r2SCAN+rVV10 predicts that monoclinic Hg3ZrS2Cl6 (P21/c, monoclinic) has an effective mass of electrons of 1.30 mₑ. r2SCAN+U predicts that monoclinic Rb2U3MoO12 (C2/m, monoclinic) has an effective mass of electrons of 7.00 mₑ. r2SCAN+rVV10 gives Cs3Rb2CuSb2 (R-3m) an effective mass of electrons of 0.24 mₑ. r2SCAN predicts that ScNb(PO4)2(SO4) (Cc) has an effective mass of electrons of 4.80 mₑ. r2SCAN predicts that rhombohedral Rb2Ti(BO3)2 (R-3m, rhombohedral) has an effective mass of electrons of 1.70 mₑ. r2SCAN+rVV10 predicts that monoclinic CsTlOsCl6 (C2, monoclinic) has an effective mass of electrons of 25.00 mₑ. r2SCAN predicts that CuGeIrS4 (Imma) has an effective mass of electrons of 0.52 mₑ. r2SCAN+U predicts that CaYMo2O8 (I-4) has an effective mass of electrons of 5.70 mₑ. r2SCAN+U gives monoclinic BaGeMoO5 (C2/c, monoclinic) an effective mass of electrons of 0.79 mₑ. r2SCAN+rVV10 predicts that triclinic C17H14CoN2O4 (P-1, triclinic) has an effective mass of electrons of 2.50 mₑ. r2SCAN+rVV10 predicts that monoclinic NpPuBr5 (P21/m, monoclinic) has an effective mass of electrons of 6.70 mₑ. r2SCAN+U gives trigonal Ba2NiF6 (P-3m1, trigonal) an effective mass of electrons of 29.00 mₑ.